Computed values

crystal & case & functional & remark & result \\
\hline
(111) CaF$_2$ surface & ligand transfer F* + Hacac → acac* + HF, which hands acac to a top Ca atom (originally bonded to 7 F), surface unit cell of 1.52 nm² & r2SCAN+rVV10 & - & Bader charge of the reacting F atom at the transition state -0.79 e; Bader charge of the reacting H atom at the transition state 0.69 e; Bader charge of the reacting O atom at the transition state -1.25 e \\
(0001) LaF$_3$ surface & ligand transfer F* + BCl3 → Cl* + BFCl2, which hands Cl to a top La atom (originally bonded to 9 F; already with 1 Cl in place of as many F), surface unit cell of 1.33 nm² & r2SCAN+rVV10 & other bonds change too & Bader charge of the reacting F atom at the transition state -0.87 e; Bader charge of the reacting B atom at the transition state 2.19 e; Bader charge of the reacting Cl atom at the transition state -0.71 e \\